Task: estimate the r2SCAN+U result for CmVO3 (space group Pnma, orthorhombic).
Answer: effective electron mass in the b direction 1.9 m0, electron effective mass along the a axis 5.6 m0 and electron effective mass along the c axis 6.4 m0

Q: What does r2SCAN+U+rVV10 give for Co1 Cs2 O4 Pd1 (space group C2/m, monoclinic)?
A: The electron mass in a direction 15° away from the perpendicular to the b–c plane is 5.3 m0 and the effective mass of electrons at an angle of 15° to the crystallographic c axis is 24 m0.